Calculated properties

We ran r²SCAN with a full core hole on an O atom (neighbours Ga at 1.80 Å (which has 4 O), Zn at 1.94 Å (4 O), In at 2.12 Å (5 O)) in amorphous InGaZnO₄ cooled from the melt at 270 K/ps (pristine structure from quench run 2, 1 eV line broadening, absolute energy scale set by the measured peak of ZnO) (remark: such values missed their lab check; a learned potential made the glass) and found that its leading-edge position of the O K-edge XAS at σ_abs = 0.25 Mb is 531.87 eV, its absorption-weighted mean photon energy ⟨E⟩ at the O K edge from 528 to 548 eV is 538.68 eV, its energy of the 1st of 4 peaks in the oxygen K-edge X-ray absorption spectrum is 534.2 eV, its energy of the 2nd of 4 peaks in the O K-edge XANES is 537.6 eV, its energy of the 3rd of 4 peaks in the O K-edge XAS spectrum is 541.0 eV and its energy of the 4th of 4 peaks in the oxygen K-edge X-ray absorption spectrum is 544.0 eV.
When an O atom (neighbours Ga at 1.86 Å (which has 4 O), In at 2.23 Å (6 O), In at 2.31 Å (5 O), In at 2.31 Å (6 O)) in amorphous In-Ga-O with In:Ga = 1:1 (pristine structure from quench run 3, 1 eV line broadening, absolute energy scale set by the measured peak of ZnO) is calculated with LAK with a full core hole on r²SCAN geometries (remark: such values missed their lab check; a learned potential made the glass), the leading-edge position of the O K-edge XAS at σ_abs = 0.25 Mb is 531.83 eV, the absorption-weighted mean photon energy ⟨E⟩ at the O K edge from 528 to 548 eV is 538.11 eV, the energy of the 1st of 4 peaks in the oxygen K-edge X-ray absorption spectrum is 533.8 eV, the energy of the 2nd of 4 peaks in the O K-edge XANES is 536.7 eV, the energy of the 3rd of 4 peaks in the O K-edge XAS spectrum is 539.5 eV and the energy of the 4th of 4 peaks in the oxygen K-edge X-ray absorption spectrum is 546.2 eV.
We ran LAK with a full core hole on r²SCAN geometries on an O atom (neighbours Zn at 1.91 Å (which has 4 O), In at 2.15 Å (5 O), In at 2.19 Å (6 O), In at 2.20 Å (6 O)) in amorphous In-Zn-O with In:Zn = 1:1 (pristine structure from quench run 3, 1 eV line broadening, absolute energy scale set by the measured peak of ZnO) (remark: such values missed their lab check; a learned potential made the glass) and found that its leading-edge position of the O K-edge XAS at σ_abs = 0.25 Mb is 531.87 eV, its absorption-weighted mean photon energy ⟨E⟩ at the O K edge from 528 to 548 eV is 538.32 eV, its energy of the 1st of 2 peaks in the oxygen K-edge X-ray absorption spectrum is 533.4 eV and its energy of the 2nd of 2 peaks in the O K-edge XANES is 539.6 eV.
When an O atom (neighbours In at 2.05 Å (which has 6 O), In at 2.11 Å (6 O), In at 2.15 Å (6 O)) in amorphous In-Ga-Zn oxide (In:Ga:Zn = 4:1:1) (defect-free, quenched sample 4, 1 eV broadening, energy scale calibrated to ZnO's measured peak) is calculated with LAK with a full core hole on r²SCAN geometries (remark: such values missed their lab check; a learned potential made the glass), the leading-edge position of the O K-edge XAS at σ_abs = 0.25 Mb is 530.92 eV, the absorption-weighted mean photon energy ⟨E⟩ at the O K edge from 528 to 548 eV is 538.16 eV, the energy of the 1st of 4 peaks in the oxygen K-edge X-ray absorption spectrum is 532.8 eV, the energy of the 2nd of 4 peaks in the O K-edge XANES is 536.6 eV, the energy of the 3rd of 4 peaks in the O K-edge XAS spectrum is 539.5 eV and the energy of the 4th of 4 peaks in the oxygen K-edge X-ray absorption spectrum is 542.7 eV.
When an O atom (neighbours Zn at 1.91 Å (which has 4 O), In at 2.02 Å (6 O), In at 2.03 Å (6 O)) in a-In–Ga–Zn–O with cation ratio In:Ga:Zn = 3:1:1 (pristine structure from quench run 1, 1 eV line broadening, absolute energy scale set by the measured peak of ZnO) is calculated with r²SCAN with a full core hole (remark: such values missed their lab check; a learned potential made the glass), the leading-edge position of the O K-edge XAS at σ_abs = 0.25 Mb is 531.53 eV, the absorption-weighted mean photon energy ⟨E⟩ at the O K edge from 528 to 548 eV is 538.73 eV, the energy of the 1st of 4 peaks in the oxygen K-edge X-ray absorption spectrum is 533.9 eV, the energy of the 2nd of 4 peaks in the O K-edge XANES is 536.0 eV, the energy of the 3rd of 4 peaks in the O K-edge XAS spectrum is 539.9 eV and the energy of the 4th of 4 peaks in the oxygen K-edge X-ray absorption spectrum is 544.2 eV.
When an O atom (neighbours Zn at 1.91 Å (which has 3 O), Zn at 1.96 Å (4 O), Zn at 1.98 Å (4 O), Zn at 2.02 Å (4 O); 2.9 Å from the defect) at an O vacancy (charge +2; the missing O was bonded to 1 In, 1 Ga and 1 Zn; nearest metals In at 2.2 Å, Zn at 2.3 Å, Ga at 2.8 Å, Zn at 3.1 Å and Zn at 3.4 Å) in amorphous In-Ga-Zn oxide (In:Ga:Zn = 1:1:4) (1 eV broadening, energy scale calibrated to ZnO's measured peak) is calculated with r²SCAN with a full core hole (remark: such values missed their lab check; a learned potential made the glass), the leading-edge position of the O K-edge XAS at σ_abs = 0.25 Mb is 532.22 eV, the absorption-weighted mean photon energy ⟨E⟩ at the O K edge from 528 to 548 eV is 538.45 eV, the energy of the 1st of 3 peaks in the oxygen K-edge X-ray absorption spectrum is 535.9 eV, the energy of the 2nd of 3 peaks in the O K-edge XANES is 540.0 eV and the energy of the 3rd of 3 peaks in the O K-edge XAS spectrum is 544.7 eV.
We ran r²SCAN with a full core hole on an O atom (neighbours Zn at 1.96 Å (which has 4 O), In at 2.09 Å (6 O), In at 2.10 Å (6 O)) in a-In–Ga–Zn–O with cation ratio In:Ga:Zn = 2:1:1 (pristine structure from quench run 2, 1 eV line broadening, absolute energy scale set by the measured peak of ZnO) (remark: such values missed their lab check; a learned potential made the glass) and found that its leading-edge position of the O K-edge XAS at σ_abs = 0.25 Mb is 531.42 eV, its absorption-weighted mean photon energy ⟨E⟩ at the O K edge from 528 to 548 eV is 538.21 eV, its energy of the 1st of 2 peaks in the oxygen K-edge X-ray absorption spectrum is 533.5 eV and its energy of the 2nd of 2 peaks in the O K-edge XANES is 537.5 eV.
We ran r²SCAN with a full core hole on an O atom (neighbours In at 2.05 Å (which has 6 O), In at 2.11 Å (5 O), In at 2.20 Å (6 O)) in a-In–Ga–Zn–O with cation ratio In:Ga:Zn = 3:1:2 (pristine structure from quench run 3, 1 eV line broadening, absolute energy scale set by the measured peak of ZnO) (remark: such values missed their lab check; a learned potential made the glass) and found that its leading-edge position of the O K-edge XAS at σ_abs = 0.25 Mb is 531.46 eV, its absorption-weighted mean photon energy ⟨E⟩ at the O K edge from 528 to 548 eV is 538.28 eV, its energy of the 1st of 3 peaks in the oxygen K-edge X-ray absorption spectrum is 533.4 eV, its energy of the 2nd of 3 peaks in the O K-edge XANES is 535.9 eV and its energy of the 3rd of 3 peaks in the O K-edge XAS spectrum is 537.7 eV.
When an O atom (of a hydroxyl; neighbours In at 2.18 Å (which has 6 O), In at 2.20 Å (5 O), Zn at 2.33 Å (5 O); H at 0.983 Å; 0.98 Å from the defect) at interstitial H (charge +1; as a hydroxyl; nearest metals In at 2.5 Å, In at 2.7 Å, Zn at 2.8 Å, In at 2.9 Å and In at 3.0 Å) in amorphous In-Ga-Zn oxide (In:Ga:Zn = 5:1:3) (1 eV broadening, energy scale calibrated to ZnO's measured peak) is calculated with r²SCAN with half a core hole (remark: such values missed their lab check; a learned potential made the glass), the leading-edge position of the O K-edge XAS at σ_abs = 0.25 Mb is 533.18 eV, the absorption-weighted mean photon energy ⟨E⟩ at the O K edge from 528 to 548 eV is 539.75 eV, the energy of the 1st of 2 peaks in the oxygen K-edge X-ray absorption spectrum is 535.0 eV and the energy of the 2nd of 2 peaks in the O K-edge XANES is 540.3 eV.
We ran r²SCAN with a full core hole on an O atom (neighbours Ga at 1.89 Å (which has 4 O), In at 2.22 Å (5 O), In at 2.23 Å (5 O), In at 2.44 Å (6 O); 1.75 Å from the defect) at an O vacancy (charge +2; the missing O was bonded to 2 In and 1 Ga; nearest metals Ga at 2.0 Å, In at 2.0 Å, In at 2.9 Å, In at 3.4 Å and Ga at 3.5 Å) in a-In–Ga–Zn–O with cation ratio In:Ga:Zn = 1:2:1 (1 eV broadening, energies calibrated against the measured ZnO peak) (remark: such values missed their lab check; a learned potential made the glass; includes a lasting rearrangement of the glass) and found that its leading-edge position of the O K-edge XAS at σ_abs = 0.25 Mb is 531.94 eV, its absorption-weighted mean photon energy ⟨E⟩ at the O K edge from 528 to 548 eV is 538.17 eV, its energy of the 1st of 2 peaks in the oxygen K-edge X-ray absorption spectrum is 533.3 eV and its energy of the 2nd of 2 peaks in the O K-edge XANES is 536.7 eV.
When an O atom (neighbours In at 2.07 Å (which has 4 O), In at 2.15 Å (6 O), In at 2.20 Å (6 O); 2.83 Å from the defect) at an O vacancy (charge 0; the missing O was bonded to 2 In and 1 Ga; nearest metals Ga at 1.6 Å, In at 2.0 Å, In at 2.2 Å, Ga at 3.0 Å and In at 3.5 Å) in amorphous In-Ga oxide (In:Ga = 3:1) (1 eV broadening, energy scale calibrated to ZnO's measured peak) is calculated with LAK with a full core hole on r²SCAN geometries (remark: such values missed their lab check; a learned potential made the glass), the leading-edge position of the O K-edge XAS at σ_abs = 0.25 Mb is 531.01 eV, the absorption-weighted mean photon energy ⟨E⟩ at the O K edge from 528 to 548 eV is 538.11 eV, the energy of the 1st of 3 peaks in the oxygen K-edge X-ray absorption spectrum is 532.8 eV, the energy of the 2nd of 3 peaks in the O K-edge XANES is 539.6 eV and the energy of the 3rd of 3 peaks in the O K-edge XAS spectrum is 543.8 eV.
When an O atom (neighbours In at 2.09 Å (which has 6 O), In at 2.15 Å (6 O), In at 2.18 Å (6 O), In at 2.32 Å (6 O)) in In₂O₃ with an amorphous structure (pristine structure from quench run 2, 1 eV line broadening, absolute energy scale set by the measured peak of ZnO) is calculated with LAK with a full core hole on r²SCAN geometries (remark: such values missed their lab check; a learned potential made the glass), the leading-edge position of the O K-edge XAS at σ_abs = 0.25 Mb is 531.48 eV, the absorption-weighted mean photon energy ⟨E⟩ at the O K edge from 528 to 548 eV is 538.27 eV, the energy of the 1st of 2 peaks in the oxygen K-edge X-ray absorption spectrum is 534.0 eV and the energy of the 2nd of 2 peaks in the O K-edge XANES is 538.0 eV.
We ran r²SCAN with a full core hole on an O atom (neighbours Zn at 1.95 Å (which has 4 O), In at 2.04 Å (5 O), In at 2.09 Å (6 O)) in a-In–Ga–Zn–O with cation ratio In:Ga:Zn = 5:1:6 (pristine structure from quench run 4, 1 eV line broadening, absolute energy scale set by the measured peak of ZnO) (remark: such values missed their lab check; a learned potential made the glass) and found that its leading-edge position of the O K-edge XAS at σ_abs = 0.25 Mb is 531.40 eV, its absorption-weighted mean photon energy ⟨E⟩ at the O K edge from 528 to 548 eV is 538.30 eV, its energy of the 1st of 4 peaks in the oxygen K-edge X-ray absorption spectrum is 533.1 eV, its energy of the 2nd of 4 peaks in the O K-edge XANES is 535.3 eV, its energy of the 3rd of 4 peaks in the O K-edge XAS spectrum is 538.0 eV and its energy of the 4th of 4 peaks in the oxygen K-edge X-ray absorption spectrum is 546.0 eV.
We ran r²SCAN with half a core hole on an O atom (neighbours Zn at 2.01 Å (which has 4 O), Zn at 2.03 Å (4 O), In at 2.14 Å (5 O), In at 2.31 Å (4 O); 2.43 Å from the defect) at an O vacancy (charge 0; the missing O was bonded to 3 In and 1 Ga; nearest metals Ga at 1.6 Å, In at 1.9 Å, In at 2.4 Å, In at 2.4 Å and Ga at 3.5 Å) in amorphous In-Ga-Zn oxide (In:Ga:Zn = 2:1:2) (1 eV broadening, energy scale calibrated to ZnO's measured peak) (remark: such values missed their lab check; a learned potential made the glass) and found that its leading-edge position of the O K-edge XAS at σ_abs = 0.25 Mb is 531.04 eV, its absorption-weighted mean photon energy ⟨E⟩ at the O K edge from 528 to 548 eV is 538.34 eV, its energy of the 1st of 4 peaks in the oxygen K-edge X-ray absorption spectrum is 532.5 eV, its energy of the 2nd of 4 peaks in the O K-edge XANES is 534.1 eV, its energy of the 3rd of 4 peaks in the O K-edge XAS spectrum is 536.8 eV and its energy of the 4th of 4 peaks in the oxygen K-edge X-ray absorption spectrum is 540.7 eV.